DFT results

Within r²SCAN+rVV10, the etch step (*O)2SiF2 + ClF3(g) → (*O)SiF3 + *OClF2 (ClF3 breaking the Si-O back bond; once the site has reacted with 1 HF) on amorphous SiO2 with 4.1 F per nm² (at the Si that starts bonded to F at 1.56, F at 1.57, O at 1.60 and O at 1.60 Å, whose 1.60 Å bond breaks, 1.45 nm² cell) (remark: this method missed its lab check on barriers; a lower path may exist; one patch of a glass that a learned potential made; one site of one small amorphous model; the surface is metastable, as it has a lower form) is found to have a reaction barrier measured from the adsorbed initial state of 0.66 eV, a transition-state energy minus the sum of the isolated reactant energies of 0.18 eV, a reverse barrier of 0.62 eV and a largest energy rise from any state to a later one on the reaction profile (overall barrier) of 0.66 eV.